monoclinic ZrO2 (P21/c), carbon-on-oxygen substitution complexed with a calcium-on-zirconium substitution, charge +4, at a 3-fold site of O, C1 symmetry, local vibrational mode: the 3rd highest of 4, mostly of atoms other than the defect's C by r2SCAN meta-GGA (remark: its lab check passed, but had no case like this) → harmonic wavenumber 1103 cm-1
hydroxylated (-111) surface of monoclinic HfO2 with 2.3 terminal OH/nm² and 2.3 bridging OH/nm², gain peak (mostly the C-H stretch of CH bonded to two C and Ru; the higher in wavenumber of 2 such) in the infrared difference spectrum (after less before, reacting groups only, field normal to the surface, 20 cm-1 line width) of the step O-H* + Ru(EtCp)(dmpd) → O-Ru(EtCp)* + Hdmpd (dmpd = 2,4-dimethylpentadienyl), 1.3 nm² surface cell by r²SCAN+rVV10 (remark: such values missed their lab check in r2SCAN+rVV10; the product may have lower forms) → harmonic wavenumber 3220 cm-1
bare wurtzite ZnO(10-10), band of the symmetric Mo-O stretch of O bonded to Mo and three Zn (mixed with the Zn-O stretch of O bonded to Mo and three Zn; one mode per cell) at the reacting site after the step MoO2Cl2 → MoO2Cl* + Cl*, 1.3 nm² surface cell by rev-vdW-DF2 (remark: such values missed their lab check in r2SCAN+rVV10; the product may have lower forms) → harmonic wavenumber 573 cm-1
InP, magnesium-on-indium substitution complexed with a silicon-on-indium substitution, charge 0, Cs symmetry, local vibrational mode: the 2nd highest of 12 found about its light atoms by RPBE at r²SCAN's lattice (remark: further local modes may be missing) → harmonic wavenumber (64-site cell, one k-point) 411 cm-1
β-Si3N4(0001) with 6.0 OH and 6.0 NH per nm², band of the Si-O stretch of OH bonded to Si (mixed with the antisymmetric Si-N stretch of NH bonded to two Si; one mode per cell) at the reacting site after the step O-H* + HfCl4 → O-HfCl3* + HCl, 1.5 nm² cell by r²SCAN+rVV10 (remark: such values missed their lab check in r2SCAN+rVV10; the product may have lower forms) → harmonic wavenumber 892 cm-1, harmonic wavenumber with D in place of H 902 cm-1
α-cristobalite SiO2(101) with 4.9 single silanols per nm², band of the Si-O stretch of OH bonded to Si (mixed with the motion of the slab's own bonds; bend of OH bonded to Si; 7 modes per cell) at the reacting site before the step Hf-O-H* + ZrCl4 → Hf-O-ZrCl3* + HCl (earlier: HfCl4 binds at O-H and loses Cl as HCl, then H2O replaces the grafted group's Cl with OH, releasing HCl (three times)), 1.6 nm² cell by rev-vdW-DF2 (remark: such values missed their lab check in r2SCAN+rVV10) → harmonic wavenumber (intensity-weighted mean) 914 cm-1
clean (110) surface of molybdenum, band of the symmetric stretch of H bonded to B and Mo (mixed with the antisymmetric stretch of H bonded to B and Mo; the highest in wavenumber of 3 such; one mode per cell) at the reacting site after the step BH3 → BH2* + H*, 1.1 nm² surface cell by rev-vdW-DF2 (remark: such values missed their lab check in r2SCAN+rVV10; the product may have lower forms) → harmonic wavenumber 2257 cm-1
clean (111) surface of iridium, loss peak (mostly the umbrella of CH3 bonded to N) in the infrared difference spectrum (after less before, reacting groups only, field normal to the surface, 20 cm-1 line width) of the step SiMe3* → SiMe2* + Me* (earlier: SiMe3(NMe2) dissociates at its bond to NMe2), 1.0 nm² surface cell by r²SCAN+rVV10 (remark: such values missed their lab check in r2SCAN+rVV10; the product may have lower forms) → harmonic wavenumber 1440 cm-1
bixbyite In2O3 (Ia-3), aluminum-on-indium substitution complexed with a molybdenum-on-indium substitution, charge +3, C1 symmetry, local vibrational mode: the highest of 3 found about its light atoms, mostly of atoms other than the defect's Al by HSE06 at r²SCAN's lattice (remark: its lab check passed, but had no case like this; the structure may be metastable in r2SCAN; further local modes may be missing; may lie within the host's longitudinal optical band) → harmonic wavenumber 651 cm-1
wurtzite GaN (P63mc), Al on Ga's site next to a vacancy of Ga, charge -2, C1 symmetry, local vibrational mode: the 4th highest of 5 found about its light atoms, in a phonon gap by r2SCAN meta-GGA (remark: its lab check passed, but had no case like this) → harmonic wavenumber 397 cm-1
Ru(0001), with a quarter layer of O in hcp hollows (2×2), gain peak (mostly the antisymmetric C-H stretch of CH3 bonded to N; the lower in wavenumber of 2 such) in the infrared difference spectrum (after less before, reacting groups only, field normal to the surface, 20 cm-1 line width) of the step Ti(NMe2)4 → Ti(NMe2)3* + NMe2*, 1.0 nm² cell by r²SCAN+rVV10 (remark: such values missed their lab check in r2SCAN+rVV10; the product may have lower forms) → harmonic wavenumber 3042 cm-1
amorphous InGaZnO4 with a surface OH density of 6.9 nm⁻², gain peak (mostly the O-H stretch of hydrogen-bonded OH bonded to In and Zn) in the infrared difference spectrum (after less before, reacting groups only, field normal to the surface, 20 cm-1 line width) of the step O-H* + O-AlMe2* → (O)2AlMe* + CH4 (earlier: AlMe3 monomer binds at O-H and loses Me as CH4), 1.2 nm² surface cell by r²SCAN+rVV10 (remark: such values missed their lab check in r2SCAN+rVV10; one small patch, and a learned potential made the glass; noisy force constants; the product may have lower forms) → harmonic wavenumber 3660 cm-1
zinc-blende GaAs (F-43m), Cu on Ga's site next to interstitial H, charge -1, C3v symmetry, local vibrational mode: the highest of 2, mainly a stretch of As-H by r2SCAN meta-GGA (remark: rough, as the stretch pulls hard on its neighbours) → harmonic wavenumber 2010 cm-1, harmonic wavenumber (64-site cell, one k-point) 2018 cm-1, harmonic wavenumber (D in place of the defect's H) 1429 cm-1
2H-WSe2 (P63/mmc), nitrogen-on-selenium substitution complexed with a vacancy on the selenium sublattice, 2H polytype, at the measured lattice, charge -1, C1 symmetry, local vibrational mode: the 2nd highest of 4 by HSE06 hybrid DFT (remark: the ground state's spin is unsure) → harmonic wavenumber 600 cm-1
Si(100)-(2×1):H,NH2 (one of each per dimer, NH2 at the same end of every dimer in a row), band of the wag of NH2 bonded to Si (2 modes per cell) at the reacting site before the step N-H* + Hf(NEtMe)4 → N-Hf(NEtMe)3* + HNEtMe, 1.2 nm² surface cell by DFT (PBEsol) → harmonic wavenumber (intensity-weighted mean) 522 cm-1
AlN, boron-on-aluminum substitution complexed with a vacancy on the nitrogen sublattice, charge +1, Cs symmetry, local vibrational mode: the highest of 2 by r2SCAN meta-GGA (remark: may lie within the host's longitudinal optical band) → harmonic wavenumber 950 cm-1, harmonic wavenumber (¹⁰B in place of ¹¹B at the defect's B) 978 cm-1, harmonic wavenumber (¹⁵N in place of ¹⁴N at an N 1.53 Å from the defect's B) 946 cm-1
hydroxylated α-Al2O3(0001) slab bearing 15.3 bridging OH per square nanometer of surface, gain peak (mostly the O-H stretch of weakly hydrogen-bonded OH bonded to two Al; the 3rd highest in wavenumber of 3 such) in the infrared difference spectrum (after less before, reacting groups only, field normal to the surface, 20 cm-1 line width) of the step Ru(dmbd)(CO)3 → Ru(dmbd)(CO)2* + CO (dmbd = 2,3-dimethylbutadiene), 1.4 nm² surface cell by r²SCAN+rVV10 (remark: such values missed their lab check in r2SCAN+rVV10; the product may have lower forms) → harmonic wavenumber 3714 cm-1
bare Ge(100), with buckled dimers (p(2×2)), band of the antisymmetric C-H stretch of CH3 bonded to N (the lower in wavenumber of 2 such; 2 modes per cell) at the reacting site after the step Hf(NMe2)4 → Hf(NMe2)3* + NMe2*, 1.3 nm² cell by rev-vdW-DF2 (remark: the product may have lower forms) → harmonic wavenumber (intensity-weighted mean) 2912 cm-1
clean (111) surface of rhodium, band of the rock of CH3 bonded to Si (mixed with the antisymmetric Si-C stretch of CH3 bonded to Si; the lower in wavenumber of 2 such; 3 modes per cell) at the reacting site after the step SiMe3(NMe2) → SiMe3* + NMe2*, 1.0 nm² surface cell by rev-vdW-DF2 (remark: such values missed their lab check in r2SCAN+rVV10; the product may have lower forms) → harmonic wavenumber (intensity-weighted mean) 682 cm-1
clean (110) surface of tungsten, band of the symmetric C-H stretch of CH3 bonded to C (2 modes per cell) at the reacting site after the step Ru(dmbd)(CO)3 → Ru(dmbd)(CO)2* + CO* (dmbd = 2,3-dimethylbutadiene), 1.1 nm² surface cell by r²SCAN+rVV10 (remark: such values missed their lab check in r2SCAN+rVV10; the product may have lower forms) → harmonic wavenumber (intensity-weighted mean) 3002 cm-1, anharmonic wavenumber (Morse estimate) 2871 cm-1, harmonic wavenumber with D in place of H 2160 cm-1
hydroxylated hexagonal La2O3(0001) with 10.0 × 10¹⁴ OH per cm², band of the antisymmetric La-O stretch of O bonded to Hf and three La (mixed with the Hf-O stretch of OH bonded to Hf and two La; skeletal bend at La bonded to eight O; one mode per cell) at the reacting site before the step O-HfCl3* + H2O → O-HfCl2(OH)* + HCl (earlier: HfCl4 binds at O-H and loses Cl as HCl), 1.2 nm² surface cell by r²SCAN+rVV10 (remark: such values missed their lab check in r2SCAN+rVV10; one of several forms of this termination) → harmonic wavenumber 427 cm-1, harmonic wavenumber with D in place of H 415 cm-1
BN (F-43m), vacancy on the boron sublattice complexed with the hydrogen interstitial, charge -1, C1 but nearly C3v symmetry, local vibrational mode: the 2nd highest of 2, a bend or wag of H across its bond to N by PBEsol at r²SCAN's lattice (remark: may lie within the host's longitudinal optical band) → harmonic wavenumber 1266 cm-1
clean (111) surface of aluminum, band of the skeletal bend at C bonded to Al and O (mixed with the skeletal bend at Al bonded to 9 Al and C; motion of the slab's own bonds; one mode per cell) at the reacting site after the step Mo(CO)6 → Mo(CO)5* + CO*, 1.1 nm² surface cell by r²SCAN+rVV10 (remark: such values missed their lab check in r2SCAN+rVV10; the product may have lower forms) → harmonic wavenumber 302 cm-1
4H-SiC, boron-on-silicon substitution complexed with a vacancy on the carbon sublattice, 4H polytype, charge 0, Cs symmetry, local vibrational mode: the highest of 2, mostly of atoms other than the defect's B, in a phonon gap by r2SCAN meta-GGA (remark: its lab check passed, but had no case like this) → harmonic wavenumber 713 cm-1, harmonic wavenumber (¹⁰B in place of ¹¹B at the defect's B) 714 cm-1